AlPSe3S (P1); r2SCAN+rVV10 shifted to the HSE06 gap; principal refractive index at 589 nm (axis inclined 25° to c): 2.54; n (λ = 589 nm, E at 37° to b): 2.60; real part of the refractive index at 589 nm with the electric field 30° off the a axis: 2.64
lenaite (silver iron sulfide); r2SCAN shifted to the HSE06 gap; ordinary refractive index at 589 nm: 4.14; index of refraction along c at a wavelength of 589 nm: 4.37
TlTaWO6 (Ima2); r2SCAN shifted to the HSE06 gap; refractive index for 589 nm light polarised parallel to the a-axis: 2.27; refractive index n$_{b}$ at 589 nm: 2.23; index of refraction along c at a wavelength of 589 nm: 2.18
Li4MnIrO6 (C2); r2SCAN+U shifted to the HSE06 gap; refractive index (589 nm, nearly ⊥ ab plane): 2.18; real part of the refractive index at 589 nm with the electric field 7° off the a axis: 2.57; refractive index n$_{b}$ at 589 nm: 2.62
rubidium potassium zinc arsenide RbKZn$_{2}$As$_{2}$ (P$\bar{3}$m1, No. 164); r2SCAN+rVV10 shifted to the HSE06 gap; ordinary refractive index at 589 nm: 3.31; index of refraction along c at a wavelength of 589 nm: 2.37
In$_{2}$GeSe$_{4}$ (C2/m, No. 12); r2SCAN+rVV10 shifted to the HSE06 gap; principal refractive index at 589 nm (axis inclined 3° to c): 3.70; refractive index n$_{b}$ at 589 nm: 3.84; principal refractive index at 589 nm (axis close to the bc-plane normal): 3.96
Sr-Pb compound Sr$_{2}$Pb (Pnma, No. 62); r2SCAN shifted to the HSE06 gap + spin-orbit coupling; refractive index for 589 nm light polarised parallel to the a-axis: 2.81; refractive index n$_{b}$ at 589 nm: 2.98; index of refraction along c at a wavelength of 589 nm: 2.97
KHfO(AsO4) (C2/c); r2SCAN shifted to the HSE06 gap; principal refractive index at 589 nm (axis close to the bc-plane normal): 1.75; refractive index n$_{b}$ at 589 nm: 1.78; principal refractive index at 589 nm (axis inclined 3° to c): 1.87
potassium lead copper chloride KPbCuCl$_{6}$ (C2, No. 5); r2SCAN+rVV10 shifted to the HSE06 gap; principal refractive index at 589 nm (axis inclined 23° to c): 2.07; real part of the refractive index at 589 nm with the electric field 29° off the a axis: 2.26; refractive index n$_{b}$ at 589 nm: 2.49
RbSrH2F (P4/mmm, no. 123); r2SCAN shifted to the HSE06 gap; ordinary refractive index at 589 nm: 1.62; index of refraction along c at a wavelength of 589 nm: 1.60
BiTl$_{3}$I$_{4}$Br$_{2}$ (C2, No. 5); r2SCAN shifted to the HSE06 gap + spin-orbit coupling; principal refractive index at 589 nm (axis inclined 20° to c): 2.87; real part of the refractive index at 589 nm with the electric field 39° off the a axis: 2.99; refractive index n$_{b}$ at 589 nm: 3.04
barium silver neptunium selenide BaAgNpSe$_{3}$ (Cmcm, No. 63); r2SCAN+rVV10 shifted to the HSE06 gap; refractive index for 589 nm light polarised parallel to the a-axis: 2.69; refractive index n$_{b}$ at 589 nm: 2.76; index of refraction along c at a wavelength of 589 nm: 2.93
rubidium actinium plutonium oxide Rb$_{3}$Ac$_{2}$PuO$_{6}$ (C2/m, No. 12); r2SCAN shifted to the HSE06 gap; refractive index (589 nm, nearly ⊥ ab plane): 1.88; principal refractive index at 589 nm approximately along b*: 1.99; real part of the refractive index at 589 nm with the electric field 7° off the a axis: 2.01
LuNb$_{3}$P$_{6}$O$_{24}$ (R3, No. 146); r2SCAN shifted to the HSE06 gap; ordinary refractive index at 589 nm: 1.81; index of refraction along c at a wavelength of 589 nm: 1.80
cesium thallium antimonide Cs$_{2}$TlSb (P2$_{1}$/m, No. 11); r2SCAN+rVV10 shifted to the HSE06 gap; principal refractive index at 589 nm (axis inclined 39° to c): 2.45; real part of the refractive index at 589 nm with the electric field 20° off the a axis: 3.19; refractive index n$_{b}$ at 589 nm: 3.66
Na3AlCr2S6 (C2/m); r2SCAN shifted to the HSE06 gap; refractive index at 589 nm normal to the ab plane: 2.44; refractive index for 589 nm light polarised parallel to the a-axis: 2.75; refractive index n$_{b}$ at 589 nm: 2.75
BiSr$_{4}$AsO (I4mm, No. 107); r2SCAN shifted to the HSE06 gap + spin-orbit coupling; ordinary refractive index at 589 nm: 3.20; index of refraction along c at a wavelength of 589 nm: 3.22
C$_{14}$H$_{10}$BrF$_{3}$O$_{4}$ (P$\bar{1}$, No. 2); r2SCAN+rVV10 shifted to the HSE06 gap; real part of the refractive index at 589 nm with the electric field 55° off the a axis: 1.56; real part of the refractive index at 589 nm with the electric field 40° off the a axis: 1.78; n (λ = 589 nm, E at 32° to b): 2.08
C21H18Si (P-1); r2SCAN+rVV10 shifted to the HSE06 gap; n (λ = 589 nm, E at 36° to b): 1.73; real part of the refractive index at 589 nm with the electric field 32° off the a axis: 1.83; principal refractive index at 589 nm (axis inclined 37° to c): 1.95
Ba2BiCl (R-3m); r2SCAN+rVV10 shifted to the HSE06 gap; ordinary refractive index at 589 nm: 2.97; index of refraction along c at a wavelength of 589 nm: 3.28
Y$_{12}$Si$_{5}$S$_{28}$ (P1, No. 1); r2SCAN shifted to the HSE06 gap; principal refractive index at 589 nm (axis inclined 27° to c): 2.65; principal refractive index at 589 nm (axis close to the bc-plane normal): 2.65; n (λ = 589 nm, E at 56° to b): 2.66
lithium lanthanum rhenium oxide LiLa$_{2}$ReO$_{6}$ (P2$_{1}$/c, No. 14); r2SCAN shifted to the HSE06 gap; real part of the refractive index at 589 nm with the electric field 46° off the a axis: 1.75; principal refractive index at 589 nm (axis inclined 20° to c): 1.87; n (λ = 589 nm, E at 39° to b): 2.42
ZrCuRbSe$_{2}$S (Cmcm, No. 63); r2SCAN shifted to the HSE06 gap; refractive index for 589 nm light polarised parallel to the a-axis: 3.47; refractive index n$_{b}$ at 589 nm: 2.64; index of refraction along c at a wavelength of 589 nm: 3.55
lithium gold nitride (Li10AuN3) (P-6m2, no. 187); r2SCAN shifted to the HSE06 gap; ordinary refractive index at 589 nm: 3.20; index of refraction along c at a wavelength of 589 nm: 2.66
strontium iron fluoride SrFeF$_{5}$ (Immm, No. 71); r2SCAN+U shifted to the HSE06 gap; refractive index for 589 nm light polarised parallel to the a-axis: 1.47; refractive index n$_{b}$ at 589 nm: 1.45; index of refraction along c at a wavelength of 589 nm: 1.49
BiGaGeO5 (C2/c); r2SCAN shifted to the HSE06 gap + spin-orbit coupling; real part of the refractive index at 589 nm with the electric field 16° off the a axis: 2.18; principal refractive index at 589 nm (axis inclined 39° to c): 2.23; refractive index n$_{b}$ at 589 nm: 2.23
C$_{5}$H$_{10}$Ag$_{2}$N$_{4}$S$_{2}$ (P2/c, No. 13); r2SCAN+rVV10 shifted to the HSE06 gap; principal refractive index at 589 nm (axis inclined 23° to c): 1.75; refractive index n$_{b}$ at 589 nm: 1.78; real part of the refractive index at 589 nm with the electric field 25° off the a axis: 2.12
RbNaMg2Sb2 (P4mm); r2SCAN+rVV10 shifted to the HSE06 gap; ordinary refractive index at 589 nm: 3.31; index of refraction along c at a wavelength of 589 nm: 3.40
cesium sodium chromium oxide Cs$_{3}$NaCr$_{2}$O$_{8}$ (P$\bar{3}$m1, No. 164); r2SCAN shifted to the HSE06 gap; ordinary refractive index at 589 nm: 1.89; index of refraction along c at a wavelength of 589 nm: 1.91
PaH$_{2}$P$_{2}$O$_{6}$ (P$\bar{3}$m1, No. 164); r2SCAN+rVV10 shifted to the HSE06 gap; ordinary refractive index at 589 nm: 1.68; index of refraction along c at a wavelength of 589 nm: 1.63
potassium uranium vanadium oxide K$_{6}$U$_{5}$V$_{2}$O$_{23}$ (P2$_{1}$/c, No. 14); r2SCAN shifted to the HSE06 gap; index of refraction along c at a wavelength of 589 nm: 1.89; n(589 nm) for E ⊥ bc: 1.95; refractive index n$_{b}$ at 589 nm: 1.97
EuHAt (P4/nmm, No. 129); r2SCAN+rVV10 shifted to the HSE06 gap; ordinary refractive index at 589 nm: 2.35; index of refraction along c at a wavelength of 589 nm: 2.33